Simulation summary

formula, space group, case, functional, remark, ionization potential [eV], experimental value
A-La2O3, -, "(10-11) surface plane, 11.8 Å thin film", PBEsol+D3, -, 1.77, -
tetragonal Mg5ZnO6 (magnesium zinc oxide), "P-4m2, tetragonal", "(110) surface plane, 4.0 Å thin film", DFT (LDA), -, 4.71, -
NaYTl2Cl6, R-3, "(11-20) surface, 3.8 Å film", HISS, -, 7.38, -
orthorhombic ordered HfS0.5Se1.5, "Pmn2_1, orthorhombic", "2D sheet, 1-layer slab", mTASK, -, 6.02, -
monoclinic RbHS, "P2_1/m, monoclinic", "(010) surface plane, 5.0 Å thin film", r²SCAN+D3(BJ), -, 4.93, -
orthorhombic CdSnSCl2, "Cmcm, orthorhombic", "2D sheet, 1-layer slab", TASK, -, 6.49, -
trigonal LaRuSbO6, "P312, trigonal", "(11-20) surface plane, 10.5 Å thin film", DFT-r2SCAN, -, 5.18, -
monoclinic InGa5Te4S2, "Cm, monoclinic", "2D sheet, 1-layer slab", r²SCAN+D3(BJ), doubtful, 5.56, -
monoclinic TlCu3Se2 (thallium copper selenide), "C2/m, monoclinic", "(100) surface plane, 13.8 Å thin film", DFT-HSE06, -, 4.34, -
Sr2ZnPAs, P21/m, "(100) surface, 21.1 Å film", HISS, -, 3.55, -
CrI3, -, "Ti substituting for Cr in a sheet, 1 in 8", mBEEF, -, 5.67, -
tetragonal Hf2Ni2AlSb (hafnium nickel aluminum antimonide), "I-42d, tetragonal", "(100) surface plane, 10.5 Å thin film", HISS+SOC, -, 4.14, -
monoclinic Rb2VSe5 (rubidium vanadium selenide), "C2, monoclinic", "(001) surface plane, 4.9 Å thin film", DFT-r2SCAN, not the ground state, 4.12, -
tetragonal GaAs (gallium arsenide), "P4_2/mnm, tetragonal", "(100) surface plane, 17.3 Å thin film", DFT-HSE06, -, 5.46, "GaAs (F-43m): ionisation energy 5.34 eV (single crystal, (100) face, c(4x4) reconstruction)"
KCuCl2 (potassium copper chloride), -, "(11-20) slab, thickness: approx. 10 Å, indexing: ordered cell, substitution: Rb for outermost K", HISS, -, 6.87, -
cubic Rb-Na-Bi compound RbNa2Bi, "Fm-3m, cubic", "(110) surface plane, 11.3 Å thin film", HISS, -, 2.91, -